* SnMgO₂ (P4mm): rev-vdW-DF2 unit-cell edge length a 3.868 Å, length of lattice vector c 4.799 Å, ρ_calc 4.046 g cm⁻³, average nearest-neighbor distance ⟨d_NN⟩ 2.056 Å
* NiCoGe₄ (R3̄m), +0.5% uniaxial strain along [0001]: DFT (PBEsol) unit-cell edge length a 3.965 Å, length of lattice vector c 19.58 Å, ρ_calc 7.624 g cm⁻³, average nearest-neighbor distance ⟨d_NN⟩ 2.420 Å, distance from nickel to the closest atom in its first coordination shell 2.443 Å, longest Ni–neighbour distance in the first coordination sphere 2.474 Å
* 2H-cuprous aluminate (P6₃/mmc), -3% uniaxial strain along [0001]: DFT (PBEsol) unit-cell edge length a 2.876 Å, length of lattice vector c 10.95 Å, ρ_calc 5.191 g cm⁻³, average nearest-neighbor distance ⟨d_NN⟩ 1.833 Å, distance from copper to the closest atom in its first coordination shell 1.810 Å, longest Cu–neighbour distance in the first coordination sphere 1.810 Å; vs lab value: unstrained CuAlO2 (delafossite, 2H, P63/mmc): a = 2.863, c = 11.314 Å; unstrained CuAlO2 (delafossite, R-3m): density 5.06 g/cm³
* Co₂Ir (C2/c), -1.5% biaxial strain in the (001) plane: DFT (PBE) unit-cell edge length a 7.647 Å, b-axis length 4.446 Å, length of lattice vector c 4.926 Å, ρ_calc 14.39 g cm⁻³, average nearest-neighbor distance ⟨d_NN⟩ 2.534 Å, distance from cobalt to the closest atom in its first coordination shell 2.533 Å